Simulation summary

1. Cu3Ir2Mo3 [Amm2]: PET-MAD-S 1.6 (machine-learned potential) polycrystalline shear modulus in the Voigt-Reuss-Hill approximation 45.94 GPa, VRH-averaged elastic modulus E 128.2 GPa, ν_H 0.395, longitudinal sound speed in the polycrystalline material 4.545 km/s, transverse acoustic velocity v_T in polycrystalline form 1.894 km/s, Θ_D (elastic) 264.8 K